First-principles data

When Br₈K₂NpPu [P1̄] is calculated with r2SCAN+rVV10, the net spin moment is 0.75 μB/atom.
We ran r²SCAN on Cu₄Si₃Y₂Zn [P4̄m2] and found that its mean Bader atomic volume of yttrium is 15.0 Å3, its mean Bader atomic volume of copper is 15.0 Å3, its mean Bader atomic volume of zinc is 14.4 Å3 and its mean Bader atomic volume of silicon is 17.8 Å3.